Calculated properties

With r²SCAN+rVV10, against HSE06's band edges, we obtain for an interstitial hydrogen atom (H_i) in tetragonal MgCu2SiTe4 in I-42m, no. 121 a donor ionization energy ΔED from the conduction band edge of 1.07 eV, an acceptor level above the VBM of 0.50 eV, a min(ET − EV, EC − ET) for the deepest defect level of 0.50 eV and a formation energy of interstitial H⁺ with the Fermi level at the valence band maximum of 1.30 eV.
With r²SCAN+rVV10, against HSE06's band edges, we obtain for S on Cl's site in Li3InSe2Cl2 in P-4m2 a donor ionization energy ΔED from the conduction band edge of 2.32 eV.
With r²SCAN, against HSE06's band edges, we obtain for an interstitial hydrogen atom (H_i) in wolframite-type WMgO4 a donor ionization energy ΔED from the conduction band edge of 1.04 eV, a min(ET − EV, EC − ET) for the deepest defect level of 1.04 eV and a formation energy of interstitial H⁺ with the Fermi level at the valence band maximum (H2 gas reference) of -2.59 eV.
With r²SCAN, against HSE06's band edges, we obtain for interstitial H in GaI in Cmcm (remark: relaxed again to a volume 13% larger than its try's) a donor ionization energy ΔED from the conduction band edge of 0.79 eV, an acceptor level above the VBM of 1.48 eV, a min(ET − EV, EC − ET) for the deepest defect level of 0.79 eV and a formation energy of interstitial H⁺ with the Fermi level at the valence band maximum of -0.07 eV.
Calculations on an interstitial copper atom (Cu_i) in rhombohedral W3Y2O12 in R-3c, no. 167 with r²SCAN, against HSE06's band edges yield a donor ionization energy ΔED from the conduction band edge of 1.13 eV, an acceptor level above the VBM of 5.35 eV and a min(ET − EV, EC − ET) for the deepest defect level of 1.36 eV.
With r²SCAN+rVV10, against HSE06's band edges, we obtain for a germanium antisite on the phosphorus site (GeP) in orthorhombic GePBr in Pnma, no. 62 a donor ionization energy ΔED from the conduction band edge of 1.95 eV, an acceptor level above the VBM of 1.25 eV, a min(ET − EV, EC − ET) for the deepest defect level of 1.25 eV, a defect luminescence band maximum of 0.82 eV and a classical carrier capture barrier ΔEb of 0.30 eV.
With r²SCAN, against HSE06's band edges, we obtain for nitrogen replacing oxygen (NO) in monoclinic Cu2PbO2 in C2/c, no. 15 a donor ionization energy ΔED from the conduction band edge of 0.94 eV, an EA − EV of the dopant of 0.86 eV and a min(ET − EV, EC − ET) for the deepest defect level of 0.73 eV.
Calculations on an interstitial hydrogen atom (H_i) in tetragonal BeAg2SiTe4 in I-4, no. 82 with r²SCAN, against HSE06's band edges yield a donor ionization energy ΔED from the conduction band edge of 1.06 eV, an acceptor level above the VBM of 0.64 eV, a min(ET − EV, EC − ET) for the deepest defect level of 0.64 eV and a formation energy of interstitial H⁺ with the Fermi level at the valence band maximum (H2 gas reference) of 1.19 eV.
With r²SCAN, against HSE06's band edges, we obtain for an interstitial hydrogen atom (H_i) in orthorhombic CuRb2Sb in Cmcm, no. 63 a donor ionization energy ΔED from the conduction band edge of 1.10 eV, an acceptor level above the VBM of 1.04 eV and a min(ET − EV, EC − ET) for the deepest defect level of 0.70 eV.
With r²SCAN+rVV10, against HSE06's band edges, we obtain for an interstitial hydrogen atom (H_i) in tetragonal HgBeSi2As4 in I-4, no. 82 a donor ionization energy ΔED from the conduction band edge of 0.95 eV, an acceptor level above the VBM of 0.73 eV, a min(ET − EV, EC − ET) for the deepest defect level of 0.73 eV and a formation energy of interstitial H⁺ with the Fermi level at the valence band maximum of 1.11 eV.
Calculations on an interstitial hydrogen atom (H_i) in monoclinic Sm6Ge2RuS14 in P21, no. 4 with r²SCAN, against HSE06's band edges (remark: 4f levels left out) yield a donor ionization energy ΔED from the conduction band edge of 1.07 eV, a min(ET − EV, EC − ET) for the deepest defect level of 1.07 eV, an acceptor level above the VBM of 1.16 eV and a formation energy of interstitial H⁺ with the Fermi level at the valence band maximum of 0.41 eV.
With r²SCAN+rVV10, against HSE06's band edges, we obtain for lanthanum replacing calcium (LaCa) in trigonal CdPbCaF6 in P3m1, no. 156 a donor ionization energy ΔED from the conduction band edge of 0.55 eV and a min(ET − EV, EC − ET) for the deepest defect level of 0.55 eV.
With r²SCAN, against HSE06's band edges, we obtain for Zn on In's site in InAlS3 in P61 a donor ionization energy ΔED from the conduction band edge of 2.57 eV.
With r²SCAN+rVV10, against HSE06's band edges, we obtain for an interstitial hydrogen atom (H_i) in tetragonal AlIn2Cu3Te6 in I-42d, no. 122 a donor ionization energy ΔED from the conduction band edge of 0.87 eV, an acceptor level above the VBM of 0.51 eV, a min(ET − EV, EC − ET) for the deepest defect level of 0.51 eV and a formation energy of interstitial H⁺ with the Fermi level at the valence band maximum of 1.37 eV.
With r²SCAN, against HSE06's band edges, we obtain for an interstitial chlorine atom (Cl_i) in orthorhombic CaGeO3 perovskite a donor ionization energy ΔED from the conduction band edge of 1.29 eV, an acceptor level above the VBM of 3.32 eV and a min(ET − EV, EC − ET) for the deepest defect level of 1.29 eV.
Calculations on interstitial H in Zn2TiO4 in Imma with r²SCAN, against HSE06's band edges yield a donor ionization energy ΔED from the conduction band edge of 0.37 eV, a min(ET − EV, EC − ET) for the deepest defect level of 0.37 eV and a formation energy of interstitial H⁺ with the Fermi level at the valence band maximum (H2 gas reference) of -1.19 eV.
With r²SCAN, against HSE06's band edges, we obtain for boron replacing silicon (BSi) in monoclinic GaCaSiN3 in Cc, no. 9 a donor ionization energy ΔED from the conduction band edge of 3.82 eV, an acceptor level above the VBM of 1.23 eV and a min(ET − EV, EC − ET) for the deepest defect level of 1.23 eV.
With r²SCAN+rVV10, against HSE06's band edges, we obtain for interstitial H in CuBS2 in Cmc21 a donor ionization energy ΔED from the conduction band edge of 0.89 eV.
With r²SCAN, against HSE06's band edges, we obtain for an interstitial hydrogen atom (H_i) in monoclinic CuGe2P3 in Cc, no. 9 a donor ionization energy ΔED from the conduction band edge of 0.05 eV, an acceptor level above the VBM of 0.59 eV, a min(ET − EV, EC − ET) for the deepest defect level of 0.05 eV and a formation energy of interstitial H⁺ with the Fermi level at the valence band maximum of 1.29 eV.
Calculations on an interstitial hydrogen atom (H_i) in tetragonal TiCu4Te4 in I-42m, no. 121 with r²SCAN, against HSE06's band edges yield a donor ionization energy ΔED from the conduction band edge of 0.92 eV, an acceptor level above the VBM of 0.96 eV, a min(ET − EV, EC − ET) for the deepest defect level of 0.65 eV and a formation energy of interstitial H⁺ with the Fermi level at the valence band maximum (H2 gas reference) of 1.18 eV.
With r²SCAN+rVV10, against HSE06's band edges, we obtain for an interstitial hydrogen atom (H_i) in monoclinic Se6S in C2, no. 5 (remark: relaxed again to a b axis 14% shorter than its try's) a donor ionization energy ΔED from the conduction band edge of 1.21 eV, an acceptor level above the VBM of 0.71 eV, a min(ET − EV, EC − ET) for the deepest defect level of 0.71 eV and a formation energy of interstitial H⁺ with the Fermi level at the valence band maximum of 0.90 eV.
Calculations on germanium replacing arsenic (GeAs) in monoclinic As2O5Te in C2/c, no. 15 with r²SCAN+rVV10, against HSE06's band edges yield a donor ionization energy ΔED from the conduction band edge of 2.42 eV, an acceptor level above the VBM of 1.60 eV and a min(ET − EV, EC − ET) for the deepest defect level of 1.60 eV.
With r²SCAN, against HSE06's band edges, we obtain for an interstitial hydrogen atom (H_i) in orthorhombic Tm2Te3 in Fddd, no. 70 (remark: 4f levels left out) a donor ionization energy ΔED from the conduction band edge of 0.59 eV, an acceptor level above the VBM of 0.62 eV and a min(ET − EV, EC − ET) for the deepest defect level of 0.59 eV.
Calculations on sulfur replacing chlorine (SCl) in monoclinic W3HfCl10 in C2/m, no. 12 with r²SCAN+rVV10, against HSE06's band edges yield a donor ionization energy ΔED from the conduction band edge of 3.75 eV, an acceptor level above the VBM of 1.45 eV, a min(ET − EV, EC − ET) for the deepest defect level of 1.45 eV, an E_peak of the acceptor emission of 2.14 eV and a classical carrier capture barrier ΔEb of 2.80 eV.